Computed values

[r²SCAN] Ga at the Al Σ3 (112)[11̄0] symmetric tilt GB (fcc), substituting for Al 0.7 Å from the boundary plane, one solute atom per 0.78 nm² (remark: this method missed its lab check): E_seg vs. substitutional solute in bulk Al (E_seg < 0: segregation favored) = -0.16 eV
[PBEsol] Ga,P-codoped polar orthorhombic Hf₀.₅Zr₀.₅O₂ (Pca2₁) with 6.25% Ga and 6.25% P on the cation sites, stress-free, one quasi-random Hf14Zr14Ga2P2O64 cell, single domain, axis 1 the long one and 3 along the polarization as counted from fluorite (remark: not checked against measurements): piezoelectric strain coefficient d31 = -3.6 pm/V, piezoelectric strain coefficient d32 = -3.4 pm/V, piezoelectric strain coefficient d15 = -1.8 pm/V, piezoelectric strain coefficient d24 = 10.3 pm/V